- orthorhombic LuFeO$_{3}$, at 600 K: r2SCAN+U frequency below which heat is carried in 100 nm grains (50%) 71 cm-1, frequency below which heat is carried in 100 nm grains (90%) 353 cm-1
- Y2ZrO5 (Pnma), at 600 K: r2SCAN frequency below which heat is carried in 100 nm grains (50%) 93 cm-1, frequency below which heat is carried in 100 nm grains (90%) 245 cm-1
- hexagonal W$_{3}$MoTe$_{6}$Se$_{2}$ (P-6m2, hexagonal), at 300 K: r2SCAN+rVV10 frequency below which heat is carried in 100 nm grains (50%) 67 cm-1, frequency below which heat is carried in 100 nm grains (90%) 103 cm-1
- monoclinic Ca$_{5}$Si$_{2}$N$_{6}$ (C2/m, monoclinic), at 600 K: r2SCAN frequency below which heat is carried in 100 nm grains (50%) 163 cm-1, frequency below which heat is carried in 100 nm grains (90%) 690 cm-1
- wurtzite GaSb (P63mc), at 600 K: r2SCAN+rVV10 frequency below which heat is carried in 100 nm grains (50%) 56 cm-1, frequency below which heat is carried in 100 nm grains (90%) 112 cm-1
- tetragonal La$_{2}$MnZnAs$_{2}$O$_{2}$ (P-4m2, tetragonal), at 600 K: r2SCAN frequency below which heat is carried in 100 nm grains (50%) 72 cm-1, frequency below which heat is carried in 100 nm grains (90%) 345 cm-1
- trigonal InAl$_{2}$F$_{9}$ (P321, trigonal), at 600 K: r2SCAN frequency below which heat is carried in 100 nm grains (50%) 77 cm-1, frequency below which heat is carried in 100 nm grains (90%) 391 cm-1
- trigonal GaGeSb (P-3m1, trigonal), at 300 K: r2SCAN+rVV10 frequency below which heat is carried in 100 nm grains (50%) 65 cm-1, frequency below which heat is carried in 100 nm grains (90%) 124 cm-1
- PtN2 (Pa-3), at 600 K: r2SCAN frequency below which heat is carried in 100 nm grains (50%) 145 cm-1, frequency below which heat is carried in 100 nm grains (90%) 533 cm-1
- tetragonal V$_{4}$Co$_{5}$Sb$_{5}$ (I-4, tetragonal), at 300 K: r2SCAN frequency below which heat is carried in 100 nm grains (50%) 73 cm-1, frequency below which heat is carried in 100 nm grains (90%) 155 cm-1
- monoclinic TaVO$_{4}$ (C2/m, monoclinic), at 300 K: r2SCAN+U frequency below which heat is carried in 100 nm grains (50%) 94 cm-1, frequency below which heat is carried in 100 nm grains (90%) 302 cm-1
- monoclinic Rb$_{6}$AlSb$_{3}$ (P2$_{1}$/m, monoclinic), at 300 K: r2SCAN+rVV10 frequency below which heat is carried in 100 nm grains (50%) 25 cm-1, frequency below which heat is carried in 100 nm grains (90%) 81 cm-1
- orthorhombic Ga$_{5}$P$_{3}$Se$_{3}$ (Pmm2, orthorhombic), at 300 K: r2SCAN frequency below which heat is carried in 100 nm grains (50%) 71 cm-1, frequency below which heat is carried in 100 nm grains (90%) 142 cm-1
- tetragonal KNa$_{2}$BN$_{2}$ (I4/mmm, tetragonal), at 300 K: r2SCAN frequency below which heat is carried in 100 nm grains (50%) 116 cm-1, frequency below which heat is carried in 100 nm grains (90%) 235 cm-1
- triclinic Gd$_{3}$BiO$_{7}$ (P-1, triclinic), at 300 K: r2SCAN frequency below which heat is carried in 100 nm grains (50%) 55 cm-1, frequency below which heat is carried in 100 nm grains (90%) 250 cm-1
- cubic AgAl$_{5}$S$_{8}$ (F-43m, cubic), at 600 K: r2SCAN frequency below which heat is carried in 100 nm grains (50%) 82 cm-1, frequency below which heat is carried in 100 nm grains (90%) 243 cm-1
- trigonal NiSnTeO$_{6}$ (P-31c, trigonal), at 300 K: r2SCAN+U frequency below which heat is carried in 100 nm grains (50%) 111 cm-1, frequency below which heat is carried in 100 nm grains (90%) 238 cm-1
- orthorhombic MgZnSe$_{2}$ (Pmn2$_{1}$, orthorhombic), at 600 K: r2SCAN+rVV10 frequency below which heat is carried in 100 nm grains (50%) 56 cm-1, frequency below which heat is carried in 100 nm grains (90%) 110 cm-1
- LaNiTeO6 (C2), at 300 K: r2SCAN+U frequency below which heat is carried in 100 nm grains (50%) 77 cm-1, frequency below which heat is carried in 100 nm grains (90%) 270 cm-1
- hexagonal Mg$_{2}$Sn$_{3}$O$_{8}$ (P6$_{3}$mc, hexagonal), at 300 K: r2SCAN frequency below which heat is carried in 100 nm grains (50%) 85 cm-1, frequency below which heat is carried in 100 nm grains (90%) 172 cm-1
- YBiS3 (P21/m), at 300 K: r2SCAN+rVV10 frequency below which heat is carried in 100 nm grains (50%) 45 cm-1, frequency below which heat is carried in 100 nm grains (90%) 134 cm-1
- VIrGe (F-43m), at 600 K: r2SCAN frequency below which heat is carried in 100 nm grains (50%) 92 cm-1, frequency below which heat is carried in 100 nm grains (90%) 195 cm-1
- Cu2CdGeTe2Se2 (Fmm2), at 300 K: r2SCAN+rVV10 frequency below which heat is carried in 100 nm grains (50%) 37 cm-1, frequency below which heat is carried in 100 nm grains (90%) 95 cm-1
- Mg3MoN4 (Pmn21), at 600 K: r2SCAN frequency below which heat is carried in 100 nm grains (50%) 122 cm-1, frequency below which heat is carried in 100 nm grains (90%) 278 cm-1